Ta-Cr-Co compound Ta2CrCo [P4/mmm, no. 123] / PBEsol+DMFT / highest long-lived on-site d-electron moment in the paramagnetic (PM) phase: 0.389 μ_B / max. d-shell μ_inst: 1.777 μ_B / m*/m_band: 1.359
Mg-Cu-Al compound Mg14CuAl [P-6m2, no. 187], neutral copper self-interstitial, 48-atom cell, chemical potentials of the pure elements / HSE06 (remark: doubtful: it includes the strain energy of another functional's geometry) / ΔEf: 0.4 eV
Rh4PtAl5 [P4/mmm], (110) surface, 4.2 Å film / r2SCAN / DOS near EF (about ±0.2 eV): 0.493 states/eV per atom
Y-Au-Bi compound YAuBi2 [P4/mmm, no. 123], neutral yttrium-site vacancy, 32 atoms/cell / LDA / DOS near EF (about ±0.4 eV): 0.515 states/eV per atom